crystal, symmetry, theory, Δn at 589 nm (for hν < direct Eg), refractive index at 589 nm (for photon energies below the direct gap)
rhombohedral LiMoAsO6, R3, "r2SCAN with independent particles and HSE06's gap, at 589 nm", 0.003, 2.57
K4TaSe4F, P-43m, "r2SCAN with independent particles and HSE06's gap, at 589 nm", 0.000, 2.07
2H-SnS2, P-3m1, "r2SCAN+rVV10 with independent particles and HSE06's gap, at 589 nm", 0.105, 2.84
monoclinic KSbBr4, P2/c, "r2SCAN+rVV10 with independent particles and HSE06's gap, at 589 nm", 0.136, 2.22